Calculations on a Si atom (in SiH3; bonded to 3 H, and to Si of the surface) of reacted Si2H6 (split into SiH3 (on Si) and ClH3Si (with Cl from the slab, with no bond to the surface)) on Si(111), with one Cl on each top Si atom (coverage 0.87 per nm²) with HSE06 ΔSCF on r2SCAN+rVV10 geometries (remark: its lab check passed, but had no case like this; other products may be lower) yield a Si 2p3/2 binding energy (referenced to the vacuum level of the adsorbate-free surface, calibrated to one measured line) of 105.25 eV and a silicon 2p3/2 core-electron binding energy shift (ΔCEBE) from the same level in the substrate of 0.02 eV.